Simulation summary

formula & system & functional & remark & result \\
\hline
C on O's site with added H near the interface of amorphous Al2O3 on amorphous In3GaZn2O8 & 0.3 Å into the amorphous Al2O3 from interface 1 & HSE06 & one site in one model; this method missed its lab check & isotropic C$\bar{1}$3 hyperfine coupling of the atom with the most spin at charge state 0 47.7 MHz \\
a Si vacancy near the interface of nitrided SiO2 on the polar faces of 4H-SiC & 3.2 Å into the 4H-SiC from interface 1, the Si face, (0001), of 4H-SiC against nitrided SiO2, at a site bonded to 4 C & HSE06 & one site in one model; the defect moves or rebonds away from this site; its rebonding leaves an atom further out short of a bond; this method missed its lab check & isotropic C$\bar{1}$3 hyperfine coupling of the atom with the most spin at charge state +1 125.2 MHz \\